Simulation summary

At the r²SCAN+rVV10 level, Ge(110) grown on Ba2MgWO6(110), coincidence cell 2 shows a work of separation of 1.15 J/m², a shortest distance across of 1.95 Å and an interface dipole of 1.84 eV.